Simulation summary

Q: What does transition-state theory on optB88-vdW//r2SCAN+rVV10 give for tetrakis(dimethylamido)hafnium adsorbed on a full inhibitor layer of iodoethane (bound by EtI → C2H4* + I* + ½ H2; 2.7 per nm²), less one molecule per cell, on bare W(110) (1.48 nm² cell, gas at 10 Pa) (remark: not checked against measurements; the reference layer relaxed to a lower form; with estimated vibrations)?
A: The log10 of the equilibrium fractional coverage by the intact molecule at 250 °C, ignoring reactions is -5.4.

Task: estimate the transition-state theory on HSE06-D3(BJ)//r2SCAN+rVV10 result for H2 adsorbed on a full inhibitor layer of butyl(dimethylamino)dimethylsilane (bound by SiMe2(nBu)(NMe2) + H* → SiC6H15* + C2H7N; 0.7 per nm²) on methylated amorphous SiO2 with 2.8 × 10¹⁴ Si-CH3/cm² and 1.4 × 10¹⁴ OH/cm² (SiOCH model) (supercell area 1.45 nm², p_gas = 10 Pa) (remark: r2SCAN+rVV10 missed its lab check on layers' densities and losses; one patch of a glass that a learned potential made; the slab may have a lower form).
Answer: log10 of the equilibrium fractional coverage by the intact molecule at 250 °C, ignoring reactions -5.8

Task: estimate the transition-state theory on r2SCAN+rVV10 result for bis(ethylcyclopentadienyl)ruthenium adsorbed on a full inhibitor layer of (dimethylamino)trimethylsilane (bound by SiMe3(NMe2) + H* → SiC3H9* + C2H7N; 2.0 per nm²) on beta-Si3N4 (0001) with 6.0 OH and 6.0 NH groups per nm² (supercell area 1.50 nm², p_gas = 10 Pa) (remark: not checked against measurements; the slab has a lower form; with estimated vibrations).
Answer: log10 of the equilibrium fractional coverage by the intact molecule at 250 °C, ignoring reactions -9.0

Task: estimate the transition-state theory on rev-vdW-DF2//r2SCAN+rVV10 result for H2 adsorbed on a full inhibitor layer of CF3COOH (bound by CF3COOH + OH* → C2O2F3* + H2O; 3.6 per nm²) on amorphous Al2O3 with 7.2 OH/nm² (supercell area 1.11 nm², p_gas = 10 Pa) (remark: r2SCAN+rVV10 missed its lab check on layers' densities and losses; one patch of a glass that a learned potential made; the slab has a lower form).
Answer: log10 of the equilibrium fractional coverage by the intact molecule at 250 °C, ignoring reactions -8.2

Task: estimate the transition-state theory on r2SCAN+rVV10 result for tetrakis(tert-butoxo)hafnium adsorbed on a full inhibitor layer of acetic acid (bound by AcOH → C2H3O2* + ½ H2; 7.6 per nm²) on pristine Ru(0001) (supercell area 1.57 nm², p_gas = 10 Pa) (remark: not checked against measurements; with estimated vibrations).
Answer: log10 of the equilibrium fractional coverage by the intact molecule at 250 °C, ignoring reactions -10.7

Q: What does transition-state theory on r2SCAN+rVV10 give for MoOCl4 adsorbed on a full inhibitor layer of aniline (bound by aniline → C6H6N* + ½ H2; 2.6 per nm²) on pristine Mo(110) (supercell area 1.54 nm², p_gas = 10 Pa) (remark: not checked against measurements; each molecule is taken to wait as the bound ion; the adsorbed precursor is ionized, so this holds only at about one per cell; with estimated vibrations)?
A: The log10 of the equilibrium fractional coverage by the intact molecule at 400 °C, ignoring reactions is 0.0.

Q: What does transition-state theory on rev-vdW-DF2//r2SCAN+rVV10 give for H2 adsorbed on a full inhibitor layer of acetylacetone (enol) (bound by Hacac → C5H7O2* + ½ H2; 3.4 per nm²) on clean TiN(100) (supercell area 1.78 nm², p_gas = 10 Pa) (remark: r2SCAN+rVV10 missed its lab check on layers' densities and losses)?
A: The log10 of the equilibrium fractional coverage by the intact molecule at 250 °C, ignoring reactions is -9.0.

Task: estimate the transition-state theory on HSE06-D3(BJ)//r2SCAN+rVV10 result for MoCl5 adsorbed on a full inhibitor layer of bis(dimethylamino)dimethylsilane (bound by SiMe2(NMe2)2 + H* → SiC4H12N* + C2H7N; 1.7 per nm²) on amorphous HfO2 with 6.7 OH/nm² (supercell area 1.19 nm², p_gas = 10 Pa) (remark: not checked against measurements; its electronic state is in doubt; one patch of a glass that a learned potential made; with estimated vibrations).
Answer: log10 of the equilibrium fractional coverage by the intact molecule at 400 °C, ignoring reactions -6.9

Task: estimate the transition-state theory on rev-vdW-DF2//r2SCAN+rVV10 result for pentakis(dimethylamido)tantalum adsorbed on a full inhibitor layer of butanethiol (bound by BuSH → C4H9S* + ½ H2; 6.1 per nm²) on pristine Cu(111) (supercell area 1.48 nm², p_gas = 10 Pa) (remark: not checked against measurements; with estimated vibrations).
Answer: log10 of the equilibrium fractional coverage by the intact molecule at 250 °C, ignoring reactions -12.2